[transition-state theory on HSE06-D3(BJ)//r2SCAN+rVV10 with a CCSD(T) cluster correction] otherwise H-covered Si(001)-2×1, reaction Si3H8(g) → Si2H5* + SiH3* (dissociative adsorption) at the two atoms of one dimer (bare Si and bare Si), 2.36 nm² cell (remark: r2SCAN+rVV10 missed its lab check on barriers; a lower path may exist): log10(rate/s⁻¹) per free site from the gas at 1 Torr, 400 °C = -0.8, log10(rate/s⁻¹) per free site from the gas at 1 Torr, 600 °C = -0.4, log10(rate/s⁻¹) per free site from the gas at 1 Torr, 800 °C = -0.1, log10(rate/s⁻¹) per free site from the gas at 1 Torr, 1000 °C = 0.1, log10(k/s⁻¹) from the adsorbed state at 400 °C = 7.4, log10(k/s⁻¹) from the adsorbed state at 600 °C = 8.7